Calculated properties

We ran DFT (LDA) on ZrS₂ (I4₁/amd) (remark: doubtful: it includes the strain energy of another functional's geometry) and found that its total energy with respect to the Fm3̄m structure is -88.92 meV atom⁻¹.